RS-DDH gives AgGaP<sub>2</sub>Se<sub>5</sub>S (P1) a computed band-gap energy of 1.5 eV.
HSE06 gives Ag<sub>2</sub>ScGaSSe<sub>3</sub> (P1) a computed band-gap energy of 2.5 eV.
HSE06 gives GaAl<sub>5</sub>N<sub>5</sub>P (P3m1) (+2% biaxial strain in the (0001) plane) a computed band-gap energy of 0.0 eV.
HSE06 predicts that Ca<sub>3</sub>Fe<sub>2</sub>PbO<sub>9</sub> (P-3m1) (on the lattice of Ba3Fe2PbO9) has a computed band-gap energy of 0.0 eV.
GW (G0W0 from HSE06) gives MgAgGaSe3 (Cm) a computed band-gap energy of 1.7 eV.
PBEsol predicts that ilmenite-type ZnTiO<sub>3</sub> (R-3) (-1.2% biaxial strain in the (0001) plane) has a computed band-gap energy of 3.0 eV. In experiments on unstrained ZnTiO3 (R-3), the band gap is 3.06 eV.
PBEsol gives LaPtZnAl<sub>2</sub> (I4mm) a computed band-gap energy of 0.0 eV.
HSE06 gives CaPdAl<sub>6</sub> (P4/mmm) (-2.4% biaxial strain in the (001) plane, other dimensions held) a computed band-gap energy of 0.0 eV.